Within r²SCAN, Zn2Ni3GaO8 (space group C2/m) is found to have an energy of formation of -1.4 eV per atom.

Within r²SCAN, pyrite-type ruthenium(IV) sulfide (space group Pa-3, #205) is found to have an energy of formation of -0.7 eV per atom. When RuS2 (Pa-3) is measured, the formation enthalpy is -49.2 kcal/mol (298 K).

CsAu3S2 (space group P-3m1, #164) was studied in HSE06, on r2SCAN's cells, where its HSE06 gap's slope with the logarithm of the volume equals 2.67 eV and its HSE06 gap's slope with pressure equals -234.9 meV per GPa.

SbAs7 (space group R3m, #160) was studied in r2SCAN+rVV10, where its net moment equals 0.0 μB per atom.

Within r²SCAN, cubic dirubidium sulfide is found to have a density of 2.87 g/cm³ and a cohesive energy of 2.70 eV/atom. Experiment gives it a density of 2.91 g/cm³ (293 K) and a cohesive energy of 192 kcal/mol, or 2.78 eV per atom (298 K).

Within r²SCAN, La3Pt2Ge5 (space group Cmcm) is found to have a volume of 22 Å³ per atom.

Within r²SCAN, Li5NBr2 (space group Immm, #71) is found to have a net moment of 0.0 μB per atom.

RbCo3O6 (space group C2/m, #12) was studied in r2SCAN+U, where its energy of formation equals -1.2 eV per atom.